Calculated properties

Task: estimate the HSE06+D3(BJ)//r2SCAN+rVV10 result for a 4-atom Ru cluster on bare wurtzite ZnO(10-10) (lowest form found, unreacted with the surface) (remark: the same calculation in r2SCAN+rVV10 missed its lab check; rests on an intact structure that is metastable against reacting with the surface; the program warned about an electronic state).
Answer: energy gain per atom on clustering of isolated adatoms (positive if clustering is favourable) 1.38 eV and E_2 + E_2 − EN (adsorbed clusters, N the total number of atoms) 1.84 eV